Computed values

1. Pd6Ag5Au (space group C2/m): r2SCAN meta-GGA average net Bader charge per Pd atom -0.09 e, average net Bader charge per Ag atom 0.15 e, average net Bader charge per Au atom -0.20 e
2. VCrCoSi (space group F-43m): r2SCAN meta-GGA average net Bader charge per V atom 0.93 e, average net Bader charge per Cr atom 0.11 e, average net Bader charge per Co atom -0.67 e, average net Bader charge per Si atom -0.37 e
3. AgSbSeS (space group P4/mmm): r2SCAN meta-GGA average net Bader charge per Ag atom 0.42 e, average net Bader charge per Sb atom 1.04 e, average net Bader charge per Se atom -0.63 e, average net Bader charge per S atom -0.83 e
4. KSr2OsO5 (space group Immm): r2SCAN meta-GGA average net Bader charge per K atom 0.84 e, average net Bader charge per Sr atom 1.57 e, average net Bader charge per Os atom 2.30 e, average net Bader charge per O atom -1.26 e
5. Na(H2S)(SeH) (space group C2/m): r2SCAN+rVV10 average net Bader charge per Na atom 0.85 e, average net Bader charge per H atom 0.05 e, average net Bader charge per Se atom -0.60 e, average net Bader charge per S atom -0.40 e
6. Sc4CBi2N (space group P-3m1): r2SCAN meta-GGA average net Bader charge per Sc atom 1.59 e, average net Bader charge per C atom -2.30 e, average net Bader charge per Bi atom -0.97 e, average net Bader charge per N atom -2.11 e
7. Y2PdCu (space group P4/mmm): r2SCAN meta-GGA average net Bader charge per Y atom 1.58 e, average net Bader charge per Pd atom -1.70 e, average net Bader charge per Cu atom -1.46 e
8. Zr3AuC2 (space group P6_3/mmc): r2SCAN meta-GGA average net Bader charge per Zr atom 1.84 e, average net Bader charge per Au atom -1.29 e, average net Bader charge per C atom -2.11 e
9. TaPd4Cu (space group C2/m): r2SCAN meta-GGA average net Bader charge per Ta atom 1.62 e, average net Bader charge per Pd atom -0.43 e, average net Bader charge per Cu atom 0.12 e
10. CaRhAs2 (space group Cmcm): r2SCAN meta-GGA average net Bader charge per Ca atom 1.44 e, average net Bader charge per Rh atom -0.47 e, average net Bader charge per As atom -0.49 e
11. LaMg2Cu2 (space group C2/m): r2SCAN meta-GGA average net Bader charge per La atom 1.29 e, average net Bader charge per Mg atom 1.00 e, average net Bader charge per Cu atom -1.65 e
12. Ca2Pt3Al4Si (space group P-4m2): r2SCAN meta-GGA average net Bader charge per Ca atom 1.43 e, average net Bader charge per Pt atom -2.95 e, average net Bader charge per Al atom 1.82 e, average net Bader charge per Si atom -1.28 e